Calculated properties

AlGa2PAs2 (space group C2/m) was studied in r²SCAN+D3(BJ), where its calculated band gap equals 0.00 eV.
Within optB88-vdW, a (100)-oriented film of Ca2MgPt2 (≈9-Å-thick layer) is found to have a calculated band gap of 0.00 eV.
Within PBEsol, La2BiO2 (space group Fmmm) is found to have a calculated band gap of 0.00 eV.
The (10-10) facet of ruthenium monoboride (space group P63/mmc) (t_film = 4.9 Å) was studied in PBEsol+DMFT, where its calculated band gap equals 0.00 eV.